Simulation summary

diamond cubic elemental silicon, silver at a substitutional site, charge 0, spin 1/2, about Cs symmetry, nucleus: Si with 4 Si at 2.34 to 2.36 Å, 6.73 Å from the atom with the most spin, mean of 3 alike
functional: HSE06
remark: not the lowest state that a search found; not HSE06's ground state; may be spin-contaminated; sensitive to the k-mesh; rough, as it's sensitive to the k-mesh; the isotropic part lacks core polarization
²⁹Si Fermi contact term: 18.6 MHz
anisotropic ²⁹Si hyperfine constant b (A∥ = a + 2b): 3.97 MHz

β-trisilicon tetranitride, nitrogen monovacancy, charge -2, spin 1/2, on the N site with 3 Si at a mean 1.74 Å, about Cs symmetry, nucleus: Si with 3 N at 1.79 to 1.82 Å and 1 Si at 2.47 Å, 2.47 Å from the atom with the most spin, mean of 2 alike
functional: PBEsol on HSE06 geometries
remark: the isotropic part lacks core polarization
²⁹Si Fermi contact term: -91.2 MHz
anisotropic ²⁹Si hyperfine constant b (A∥ = a + 2b): -13.7 MHz

Si2N2O in Cmc21, B on Si's site next to a vacancy of O, charge 0, spin 1/2, about C1 symmetry, nucleus: Si with 3 N at 1.73 to 1.74 Å, with the most spin
functional: HSE06
remark: the isotropic part lacks core polarization
²⁹Si Fermi contact term: -868 MHz
anisotropic ²⁹Si hyperfine constant b (A∥ = a + 2b): -58.1 MHz

alpha-quartz SiO2 in P3221, As on Si's site next to interstitial O, charge 0, spin 1/2, about C1 symmetry, nucleus: Si with 4 O at 1.61 to 1.62 Å, 2.98 Å from the atom with the most spin
functional: HSE06
remark: the isotropic part lacks core polarization
²⁹Si Fermi contact term: 6.36 MHz
anisotropic ²⁹Si hyperfine constant b (A∥ = a + 2b): -0.51 MHz

zinc-blende Si₀.₅Ge₀.₅, interstitial germanium, an ordered alloy, charge +1, spin 1/2, about Cs symmetry, nucleus: Si with 4 Ge at 2.42 to 2.44 Å, 2.84 Å from the atom with the most spin
functional: PBEsol on HSE06 geometries
remark: this charge is never the stable one; the isotropic part lacks core polarization
²⁹Si Fermi contact term: -59.9 MHz
anisotropic ²⁹Si hyperfine constant b (A∥ = a + 2b): 0.13 MHz

4H-SiC in P63mc, interstitial C next to interstitial O, 4H polytype, charge +1, spin 1/2, about Cs symmetry, nucleus: Si with 4 C at 1.86 to 1.88 Å, 2.76 Å from the atom with the most spin, mean of 2 alike
functional: DD-PBE0 on HSE06 geometries
remark: the isotropic part lacks core polarization
²⁹Si Fermi contact term: -93.0 MHz
anisotropic ²⁹Si hyperfine constant b (A∥ = a + 2b): -6.36 MHz